Simulation summary

* transition state of the gas-phase ligand exchange Pt(CH3)2(cod) + TiCl4 → Pt(CH3)(cod)Cl + Ti(CH3)Cl3, singlet path; cod: 1,5-cyclooctadiene: ωB97X-D3(BJ) Ti-C distance (forming bond) 2.19 Å, Ti-C Mayer bond order (forming bond) 0.87
* gas-phase ligand exchange between Ti(CH3)Cl3 and Zn(C2H5)2 to form Ti(C2H5)(CH3)Cl2 and Zn(C2H5)Cl: ωB97X-D3(BJ) Ti-C distance (new bond in the first product) 2.02 Å, Ti-C Mayer bond order (new bond in the first product) 1.12, Hirshfeld charge on the Ti in the first product 0.47 e, Zn-Cl distance (new bond in the second product) 2.11 Å, Zn-Cl Mayer bond order (new bond in the second product) 1.02, Hirshfeld charge on the Zn in the second product 0.50 e
* gas-phase protolysis Ti(CH3)2Cp2 + HCOOH → Ti(HCOO)(CH3)Cp2 + CH4: ωB97X-D3(BJ) Ti-C distance (reacting bond in the first reactant) 2.14 Å, Ti-C Mayer bond order (reacting bond in the first reactant) 1.11, Hirshfeld charge on the Ti in the first reactant 0.34 e, H-O distance (reacting bond in the second reactant) 0.97 Å, H-O Mayer bond order (reacting bond in the second reactant) 0.95
* the transition state of the gas-phase protolysis Ti(CH3)2Cp2 + N2H4 → Ti(NH2NH)(CH3)Cp2 + CH4, singlet path: ωB97X-D3(BJ) Ti-C distance (breaking bond) 2.80 Å, Ti-C Mayer bond order (breaking bond) 0.45, H-N distance (breaking bond) 1.24 Å, H-N Mayer bond order (breaking bond) 0.39, Ti-N distance (forming bond) 2.18 Å, Ti-N Mayer bond order (forming bond) 0.68